Relaxed structures from a DFT study of Li on Ga's site at the threading screw (c-type) dislocation in GaN (P63mc)

They can include metastable forms and reference structures, such as a clean host or a free molecule. Learned potentials proposed many of the starting structures, and made any amorphous part.

The defect in the dipole's cell (Ga335LiN336, charge -1, net moment 1 μB), relaxed in r2SCAN:
672
Lattice="17.5781 -19.2567 2.5678 20.6375 19.2567 -2.5087 0 0 10.3674" pbc="T T T"
N 15.362 13.312 -1.373
N 16.958 10.541 -1.33
N 23.307 10.568 -1.304
N 24.891 13.331 -1.29
N 20.132 10.555 -1.239
N 18.533 13.319 -1.176
N 21.713 13.327 -1.154
N 23.285 16.094 -0.982
Ga 13.751 8.698 -0.913
Ga 26.52 8.727 -0.897
N 20.104 16.086 -0.932
Ga 15.336 11.462 -0.79
Ga 15.348 5.949 -0.657
Ga 24.922 5.988 -0.694
Ga 16.939 8.706 -0.68
Ga 23.326 8.728 -0.672
Ga 24.922 11.475 -0.734
Ga 20.135 8.716 -0.598
Ga 18.528 11.463 -0.611
Ga 21.725 11.471 -0.594
Ga 16.917 14.215 -0.554
Ga 18.546 5.962 -0.512
Ga 21.741 5.969 -0.521
Ga 23.315 14.221 -0.504
Ga 23.357 3.22 -0.366
Ga 20.116 14.214 -0.449
Ga 16.963 3.21 -0.33
Ga 20.16 3.219 -0.287
N 4.247 3.237 -0.245
Ga 18.5 16.957 -0.219
Ga 21.694 16.963 -0.213
Ga 12.202 0.461 0.021
Ga 15.394 0.466 -0.01
Ga 18.585 0.467 -0.003
Ga 21.773 0.475 -0.001
N 32.8 3.201 0.026
N 7.494 3.226 0.062
N 9.264 0.385 0.237
Ga 2.629 2.286 0.24
Ga 23.401 -2.268 0.364
Ga 5.827 2.284 0.358
Ga 34.448 2.261 0.404
Ga 13.83 -2.283 0.48
N 9.053 5.946 0.505
N 31.228 5.961 0.474
Ga 26.582 -2.224 0.565
N 29.585 3.18 0.646
Ga 31.236 2.189 0.667
N 10.621 8.701 0.698
N 29.656 8.73 0.729
Ga 24.984 -5.02 0.772
N 8.948 -3.145 0.777
N 10.74 3.211 0.81
N 7.428 -5.923 0.919
Ga 12.245 -5.023 0.907
Ga 10.636 -2.244 0.938
Ga 9.052 2.383 0.874
Ga 7.394 5.029 0.875
Ga 32.861 5.004 0.852
N 28.067 5.961 0.91
N 12.223 5.942 0.974
N 13.792 8.699 1.043
Ga 10.65 -7.77 1.139
Ga 26.564 -7.793 1.078
N 26.485 8.731 1.059
Ga 28.132 -5.022 1.183
N 31.343 -3.149 1.174
N 29.264 -0.31 1.184
Ga 8.987 7.777 1.151
N 15.381 11.458 1.164
N 24.896 11.496 1.222
N 5.81 -3.164 1.319
N 26.498 3.173 1.303
Ga 29.703 4.994 1.3
N 15.374 5.921 1.3
N 24.901 5.958 1.261
N 16.961 8.694 1.275
N 23.311 8.724 1.282
N 18.546 11.47 1.343
Ga 9.062 -4.985 1.362
N 13.804 3.136 1.438
Ga 10.585 5.022 1.393
N 18.553 5.935 1.444
N 21.732 5.947 1.434
N 20.136 8.709 1.356
N 21.72 11.482 1.36
N 16.963 14.233 1.4
Ga 7.476 -7.771 1.495
Ga 29.737 -7.793 1.451
N 34.497 -3.164 1.547
Ga 29.654 -2.231 1.528
Ga 12.164 7.786 1.539
Ga 28.114 7.792 1.532
N 20.129 14.238 1.505
N 23.303 14.252 1.451
N 16.977 3.164 1.627
N 23.337 3.177 1.591
Ga 31.304 -5.02 1.695
N 7.163 -0.372 1.667
N 28.103 0.304 1.714
N 20.159 3.177 1.669
Ga 13.751 10.54 1.654
Ga 26.521 10.561 1.711
N 18.535 16.994 1.735
N 21.706 17 1.742
Ga 5.873 -5.032 1.786
N 4.162 -0.392 1.813
Ga 28.11 2.22 1.792
Ga 26.53 5.041 1.785
Ga 15.346 7.784 1.842
Ga 24.929 7.806 1.836
Ga 7.394 -2.254 1.891
N 1.019 -0.41 1.866
N 32.866 -0.37 1.905
N 36.062 -0.411 1.943
N 15.418 0.393 1.946
N 24.98 0.388 1.93
Ga 13.755 5.027 1.869
Ga 16.94 10.536 1.899
Ga 23.329 10.559 1.925
Ga 15.345 13.278 1.856
Ga 24.924 13.316 1.938
N 12.254 0.289 1.976
N 18.595 0.415 1.954
N 21.78 0.419 1.957
Ga 18.542 7.793 1.997
Ga 21.738 7.802 1.995
Ga 20.133 10.548 1.991
Ga 12.234 2.218 2.055
Ga 16.954 5.04 2.095
Ga 23.344 5.049 2.065
Ga 18.528 13.292 2.053
Ga 21.725 13.302 2.075
Ga 4.243 -2.282 2.193
Ga 32.87 -2.286 2.181
N 2.618 2.349 2.196
Ga 24.95 2.289 2.237
Ga 20.15 5.048 2.154
Ga 23.316 16.055 2.244
N 15.393 -16.032 2.319
N 18.608 -16.026 2.26
N 17.02 -2.338 2.274
N 20.211 -2.33 2.253
N 23.413 -2.334 2.325
Ga 8.806 0.342 2.312
Ga 15.388 2.286 2.315
N 5.804 2.377 2.308
Ga 20.116 16.042 2.295
N 13.839 -2.362 2.433
Ga 18.573 2.297 2.389
Ga 21.764 2.302 2.379
N 34.44 2.34 2.363
N 17 -13.292 2.508
N 20.211 -13.288 2.515
N 18.615 -5.073 2.481
N 21.813 -5.069 2.526
N 18.608 -10.551 2.608
N 17.011 -7.815 2.629
N 20.213 -7.811 2.615
N 15.42 -5.081 2.582
N 26.642 -2.379 2.565
Ga 2.598 0.459 2.598
Ga 5.716 0.471 2.589
N 13.787 -13.296 2.66
N 23.425 -13.293 2.694
N 15.402 -10.555 2.686
N 21.815 -10.551 2.685
N 25.01 -5.067 2.729
Ga 17.015 -0.454 2.695
Ga 26.589 -0.472 2.712
Ga 20.195 -0.448 2.692
Ga 23.387 -0.439 2.706
Ga 34.472 0.441 2.712
Ga 37.65 0.451 2.682
N 31.214 2.364 2.662
Ga 17.009 -16.976 2.815
N 13.813 -7.816 2.795
N 23.414 -7.809 2.752
Ga 13.851 -0.46 2.752
Ga 31.327 0.478 2.798
N 8.965 2.268 2.83
N 7.423 5.057 2.829
N 32.84 5.064 2.807
N 25.017 -10.555 2.917
N 12.199 -10.539 2.91
N 12.233 -5.091 2.86
N 10.681 -2.422 2.898
N 26.605 -7.801 3.034
Ga 18.623 -3.202 2.972
Ga 21.812 -3.192 3.003
Ga 4.201 3.21 2.981
Ga 15.412 -14.231 3.133
Ga 18.605 -14.224 3.066
N 10.609 -7.771 3.097
N 28.209 -5.051 3.144
Ga 15.449 -3.211 3.064
Ga 10.72 -0.536 3.107
N 9.032 7.762 3.109
Ga 21.792 -14.223 3.151
Ga 17.014 -11.474 3.24
Ga 20.202 -11.468 3.242
Ga 17.031 -5.962 3.201
Ga 20.213 -5.953 3.177
Ga 25.007 -3.178 3.169
Ga 32.854 3.179 3.234
Ga 15.43 -8.723 3.342
Ga 18.615 -8.714 3.256
Ga 21.799 -8.709 3.321
Ga 23.395 -5.947 3.304
N 9.009 -4.992 3.323
Ga 7.378 3.177 3.274
N 29.632 5.028 3.26
Ga 13.824 -11.476 3.389
Ga 23.385 -11.469 3.404
N 29.785 -7.796 3.408
Ga 13.855 -5.975 3.382
Ga 12.305 -3.241 3.363
N 10.629 4.969 3.354
Ga 24.978 -8.712 3.536
N 7.432 -7.754 3.452
N 29.895 -2.35 3.451
N 12.206 7.749 3.497
N 28.067 7.795 3.49
Ga 12.238 -8.708 3.569
Ga 26.564 -5.946 3.602
N 13.789 10.526 3.609
Ga 10.647 -11.477 3.678
Ga 10.655 -5.936 3.725
N 5.841 -4.981 3.744
N 31.394 -5.047 3.65
Ga 28.183 -3.205 3.706
N 26.457 5.048 3.741
Ga 8.981 5.923 3.728
Ga 31.282 5.937 3.695
N 26.485 10.566 3.667
N 27.943 2.248 3.759
N 13.798 4.984 3.827
N 15.377 7.763 3.798
N 24.892 7.807 3.79
N 15.368 13.305 3.81
Ga 9.062 -8.699 3.897
Ga 28.15 -8.713 3.87
N 7.427 -2.174 3.85
Ga 29.622 3.193 3.851
N 21.722 7.795 3.949
Ga 10.573 8.698 3.924
N 16.96 10.538 3.853
N 20.133 10.555 3.945
N 23.308 10.566 3.879
N 24.891 13.33 3.894
Ga 29.738 -5.961 4.039
Ga 9.079 -3.167 3.981
N 12.245 2.176 4
Ga 10.569 3.137 4.003
N 16.968 5.011 4.05
N 23.305 5.033 4.02
N 18.55 7.781 3.95
Ga 29.7 8.715 3.956
N 18.535 13.318 4.008
N 21.714 13.327 4.03
Ga 7.476 -5.933 4.145
N 4.25 -2.235 4.15
N 32.963 -2.249 4.139
N 20.14 5.025 4.108
Ga 28.105 5.963 4.141
N 24.868 2.262 4.192
Ga 12.157 5.931 4.201
N 23.286 16.093 4.201
N 15.387 2.245 4.269
N 18.562 2.262 4.344
N 21.729 2.269 4.333
Ga 13.75 8.699 4.271
Ga 26.52 8.724 4.286
N 20.106 16.086 4.252
Ga 31.335 -3.261 4.423
Ga 15.339 11.458 4.393
Ga 24.922 11.474 4.45
Ga 5.893 -3.178 4.543
Ga 29.89 -0.735 4.534
N 5.848 0.532 4.522
Ga 26.487 3.253 4.522
Ga 15.347 5.949 4.526
Ga 24.92 5.985 4.488
Ga 16.94 8.705 4.504
Ga 23.327 8.727 4.511
N 20.169 -0.485 4.647
N 2.645 0.499 4.551
N 37.68 0.492 4.636
Ga 20.134 8.717 4.586
Ga 18.529 11.463 4.573
Ga 21.725 11.471 4.589
Ga 16.919 14.214 4.628
N 13.781 -0.509 4.708
N 16.984 -0.492 4.65
N 23.334 -0.487 4.662
N 26.457 -0.49 4.681
N 34.524 0.492 4.667
Ga 13.748 3.198 4.66
Ga 18.545 5.962 4.672
Ga 21.737 5.972 4.662
Ga 20.117 14.214 4.735
Ga 23.315 14.22 4.679
N 17.003 -16.919 4.772
Ga 34.501 -3.223 4.769
N 31.411 0.49 4.776
Ga 23.335 3.229 4.819
N 18.604 -3.229 4.928
Ga 7.506 -0.406 4.905
Ga 28.043 0.541 4.865
N 4.249 3.238 4.939
Ga 16.96 3.211 4.854
Ga 20.152 3.22 4.897
N 18.603 -14.177 5.02
N 15.396 -3.233 5.021
N 21.809 -3.226 4.961
Ga 4.257 -0.452 5.046
Ga 18.502 16.957 4.965
Ga 21.695 16.963 4.971
N 15.403 -14.183 5.088
N 21.801 -14.17 5.105
N 20.215 -5.966 5.132
N 25.022 -3.22 5.132
Ga 1.058 -0.463 5.095
N 10.467 -0.407 5.089
Ga 24.918 0.495 5.149
N 17.006 -11.445 5.193
N 20.209 -11.441 5.195
N 18.611 -8.706 5.209
N 17.008 -5.969 5.156
Ga 32.954 -0.496 5.156
Ga 36.098 -0.475 5.171
Ga 12.201 0.46 5.205
Ga 15.392 0.465 5.174
Ga 18.58 0.467 5.182
Ga 21.76 0.475 5.183
N 7.495 3.226 5.246
N 32.828 3.232 5.194
N 13.802 -11.448 5.344
N 15.405 -8.707 5.296
N 21.816 -8.707 5.276
N 13.798 -5.963 5.339
N 23.423 -5.967 5.261
N 12.169 -3.206 5.327
N 23.411 -11.453 5.358
N 9.265 0.385 5.42
Ga 2.632 2.286 5.423
Ga 15.41 -16.062 5.545
Ga 18.598 -16.052 5.488
N 12.199 -8.702 5.526
N 25.017 -8.724 5.492
Ga 17.014 -2.285 5.503
Ga 20.204 -2.28 5.481
Ga 5.828 2.284 5.542
N 10.607 -11.465 5.635
N 26.621 -5.968 5.558
Ga 23.394 -2.267 5.552
Ga 34.462 2.271 5.587
Ga 17.008 -13.304 5.737
Ga 20.193 -13.297 5.743
N 10.591 -5.934 5.685
Ga 18.616 -5.035 5.71
N 28.249 -3.194 5.653
Ga 13.829 -2.284 5.664
N 9.053 5.946 5.688
N 31.233 5.97 5.654
Ga 18.607 -10.546 5.837
N 28.199 -8.734 5.828
Ga 20.207 -7.788 5.844
Ga 15.429 -5.039 5.812
Ga 21.804 -5.029 5.755
Ga 26.578 -2.239 5.788
N 29.585 3.215 5.798
Ga 13.822 -13.31 5.883
Ga 23.377 -13.304 5.92
Ga 15.421 -10.551 5.914
Ga 21.794 -10.544 5.914
N 9.019 -8.699 5.854
Ga 17.02 -7.793 5.859
Ga 31.273 2.282 5.864
N 10.62 8.701 5.881
N 29.655 8.733 5.913
Ga 13.833 -7.793 6.024
Ga 23.394 -7.785 5.981
N 29.791 -5.963 5.994
Ga 24.987 -5.013 5.957
N 8.948 -3.146 5.961
N 10.74 3.211 5.994
Ga 32.874 5.025 6.039
Ga 24.98 -10.555 6.144
Ga 12.235 -10.549 6.135
N 7.428 -5.925 6.102
Ga 12.245 -5.024 6.091
Ga 10.635 -2.245 6.122
Ga 9.052 2.383 6.059
Ga 7.394 5.029 6.059
N 28.061 5.968 6.096
N 12.223 5.942 6.157
N 13.792 8.698 6.227
N 26.483 8.735 6.242
Ga 10.649 -7.772 6.322
Ga 26.568 -7.784 6.261
Ga 8.987 7.777 6.335
N 15.382 11.454 6.348
Ga 28.15 -4.994 6.361
N 31.356 -3.169 6.379
N 24.891 5.97 6.442
N 24.895 11.498 6.406
Ga 9.062 -4.986 6.546
N 5.811 -3.164 6.502
N 26.451 3.207 6.464
Ga 29.71 5.02 6.486
N 15.373 5.921 6.483
N 16.961 8.693 6.459
N 20.135 8.71 6.54
N 23.307 8.728 6.465
N 18.546 11.469 6.527
N 21.718 11.484 6.543
Ga 29.736 -7.789 6.634
N 13.804 3.136 6.622
Ga 10.585 5.022 6.576
N 18.552 5.935 6.627
N 21.728 5.949 6.617
N 16.964 14.231 6.583
N 23.302 14.253 6.635
Ga 7.476 -7.773 6.678
N 34.505 -3.164 6.727
Ga 12.164 7.786 6.723
Ga 28.112 7.8 6.718
N 20.128 14.239 6.689
Ga 29.734 -2.079 6.758
N 16.976 3.164 6.811
N 23.33 3.182 6.777
Ga 13.751 10.54 6.836
Ga 31.309 -5.028 6.885
N 7.163 -0.372 6.851
N 28.163 0.42 6.919
N 20.156 3.178 6.853
Ga 26.52 10.564 6.895
N 18.534 16.994 6.919
N 21.705 17.001 6.926
Ga 5.873 -5.033 6.969
N 4.162 -0.392 6.997
Ga 28.09 2.358 6.996
Ga 26.516 5.063 6.977
Ga 15.346 7.783 7.026
Ga 24.925 7.814 7.021
Ga 15.347 13.274 7.039
Ga 7.394 -2.255 7.075
N 1.019 -0.41 7.051
N 32.862 -0.379 7.115
N 36.059 -0.41 7.13
N 15.419 0.393 7.13
N 18.596 0.416 7.138
N 21.783 0.42 7.141
N 24.983 0.406 7.111
Ga 13.755 5.026 7.053
Ga 16.941 10.534 7.083
Ga 23.328 10.562 7.109
Ga 24.924 13.317 7.121
N 12.254 0.289 7.16
Ga 12.234 2.218 7.239
Ga 18.542 7.792 7.181
Ga 21.736 7.803 7.179
Ga 20.133 10.549 7.175
Ga 18.529 13.292 7.236
Ga 16.953 5.04 7.279
Ga 20.149 5.049 7.339
Ga 23.34 5.054 7.251
Ga 21.724 13.304 7.258
N 18.612 -16.024 7.443
Ga 4.244 -2.282 7.377
N 20.213 -2.329 7.437
Ga 32.878 -2.299 7.374
N 2.619 2.349 7.38
Ga 24.946 2.304 7.438
Ga 23.315 16.056 7.428
N 15.404 -16.026 7.502
N 17.02 -2.338 7.458
N 23.417 -2.328 7.511
N 29.36 -0.17 7.503
Ga 8.806 0.341 7.496
Ga 15.387 2.286 7.499
N 34.448 2.342 7.546
N 5.805 2.377 7.491
Ga 20.115 16.043 7.479
N 13.839 -2.362 7.616
Ga 18.572 2.297 7.574
Ga 21.761 2.303 7.564
N 17.004 -13.289 7.692
N 20.213 -13.287 7.698
N 18.616 -5.073 7.664
N 21.815 -5.067 7.71
N 26.653 -2.349 7.746
N 13.795 -13.286 7.84
N 18.61 -10.55 7.791
N 17.012 -7.813 7.813
N 20.214 -7.809 7.798
N 15.421 -5.08 7.766
Ga 2.597 0.459 7.782
Ga 5.716 0.471 7.773
N 31.245 2.445 7.831
N 23.426 -13.293 7.878
N 15.405 -10.551 7.869
N 21.816 -10.549 7.868
N 23.415 -7.805 7.935
N 25.014 -5.055 7.912
Ga 13.851 -0.46 7.935
Ga 17.015 -0.454 7.879
Ga 20.198 -0.447 7.877
Ga 23.395 -0.433 7.898
Ga 34.465 0.443 7.905
Ga 37.648 0.451 7.867
Ga 31.299 0.556 7.903
Ga 17.016 -16.974 7.998
N 13.813 -7.815 7.978
N 12.233 -5.09 8.043
Ga 26.601 -0.416 7.964
N 8.965 2.268 8.014
N 7.423 5.056 8.013
N 32.857 5.084 7.995
N 25.017 -10.555 8.1
N 12.201 -10.535 8.092
N 10.68 -2.422 8.082
Ga 18.607 -14.222 8.249
N 26.604 -7.802 8.217
Ga 15.449 -3.21 8.248
Ga 18.624 -3.201 8.156
Ga 21.815 -3.189 8.188
Ga 4.201 3.209 8.165
Ga 15.418 -14.226 8.316
Ga 21.794 -14.222 8.335
N 10.609 -7.77 8.28
N 28.209 -5.058 8.319
Ga 10.72 -0.535 8.291
N 9.033 7.761 8.293
Ga 17.016 -11.471 8.423
Ga 20.203 -11.467 8.425
Ga 18.616 -8.713 8.439
Ga 17.032 -5.961 8.385
Ga 20.215 -5.951 8.361
Ga 25.018 -3.162 8.359
Ga 32.876 3.203 8.431
N 29.655 5.067 8.444
Ga 15.432 -8.72 8.525
Ga 21.8 -8.707 8.505
Ga 23.399 -5.941 8.487
N 9.009 -4.991 8.507
Ga 12.305 -3.241 8.547
Ga 7.378 3.176 8.458
N 10.629 4.968 8.538
Ga 13.828 -11.469 8.572
Ga 23.386 -11.469 8.587
N 7.431 -7.753 8.636
N 29.784 -7.797 8.591
Ga 13.855 -5.974 8.566
Ga 24.978 -8.711 8.719
N 29.906 -2.357 8.746
N 12.206 7.749 8.681
N 28.069 7.805 8.674
Ga 12.239 -8.705 8.752
Ga 26.563 -5.946 8.781
N 31.397 -5.06 8.837
N 13.79 10.525 8.792
Ga 10.649 -11.468 8.861
Ga 10.655 -5.934 8.909
N 5.841 -4.98 8.928
Ga 28.192 -3.219 8.871
N 28.006 2.359 8.882
N 26.456 5.067 8.928
Ga 8.981 5.922 8.912
Ga 31.297 5.958 8.881
N 26.485 10.568 8.851
N 7.426 -2.173 9.034
Ga 29.644 3.231 9.049
N 13.799 4.984 9.011
N 15.377 7.763 8.982
N 24.89 7.812 8.976
Ga 9.062 -8.697 9.081
Ga 28.149 -8.713 9.054
N 18.55 7.781 9.134
N 21.723 7.794 9.133
Ga 10.574 8.696 9.108
Ga 29.703 8.72 9.14
Ga 29.738 -5.962 9.225
Ga 9.079 -3.166 9.165
N 12.246 2.176 9.184
Ga 10.569 3.136 9.187
N 16.97 5.011 9.234
N 23.309 5.031 9.205
Ga 7.475 -5.932 9.329
N 32.972 -2.263 9.323
N 4.249 -2.235 9.333
N 20.142 5.025 9.292
Ga 28.111 5.971 9.32
N 24.906 2.264 9.389
Ga 12.157 5.93 9.384
N 15.389 2.246 9.453
N 18.567 2.263 9.528
N 21.74 2.27 9.517
Ga 31.351 -3.27 9.606
Ga 29.656 -0.599 9.56
Ga 5.892 -3.178 9.727
N 2.639 0.499 9.735
N 5.846 0.532 9.706
Ga 26.546 3.254 9.7
N 16.986 -0.491 9.834
N 20.175 -0.483 9.831
N 31.3 0.445 9.843
N 37.664 0.489 9.821
Ga 13.749 3.198 9.844
N 13.782 -0.508 9.892
N 23.35 -0.481 9.851
N 26.505 -0.545 9.863
N 34.48 0.482 9.857
N 17.007 -16.919 9.955
Ga 34.504 -3.224 9.956
N 18.605 -3.227 10.111
N 21.81 -3.225 10.144
Ga 7.505 -0.405 10.089
N 18.605 -14.177 10.204
N 15.397 -3.231 10.205
Ga 4.253 -0.451 10.23
Li 27.799 0.788 10.165
N 15.408 -14.181 10.272
N 21.802 -14.17 10.289
N 17.009 -5.967 10.339
N 20.215 -5.966 10.316
N 25.019 -3.236 10.317
Ga 1.049 -0.462 10.278
Ga 32.87 -0.497 10.294
N 10.467 -0.406 10.273
Ga 24.985 0.455 10.327
N 17.008 -11.443 10.377
N 20.209 -11.441 10.379
N 18.612 -8.705 10.393
N 23.42 -5.972 10.444
Ga 36.073 -0.475 10.352
N 23.411 -11.455 10.541
N 13.808 -11.44 10.527
N 15.407 -8.704 10.479
N 21.815 -8.709 10.459
N 13.799 -5.961 10.523
N 12.17 -3.205 10.511
Ga 15.415 -16.061 10.728
Ga 18.6 -16.052 10.672
N 12.202 -8.696 10.709
N 25.014 -8.729 10.676
N 26.613 -5.983 10.739
Ga 17.015 -2.284 10.687
Ga 20.207 -2.279 10.664
N 10.614 -11.449 10.817
N 28.226 -3.243 10.828
Ga 17.012 -13.303 10.921
Ga 20.194 -13.298 10.927
N 10.591 -5.932 10.869
Ga 18.617 -5.034 10.894
Ga 21.805 -5.029 10.938
Ga 18.608 -10.545 11.021
N 9.02 -8.694 11.038
N 28.199 -8.736 11.011
Ga 17.021 -7.791 11.043
Ga 20.208 -7.787 11.028
Ga 15.43 -5.037 10.996
Ga 13.834 -13.3 11.07
Ga 23.377 -13.305 11.104
Ga 15.425 -10.547 11.099
Ga 21.794 -10.545 11.097
Ga 13.835 -7.789 11.208
Ga 23.392 -7.788 11.164
N 29.788 -5.966 11.181
Ga 24.979 -10.558 11.328
Ga 12.241 -10.54 11.32
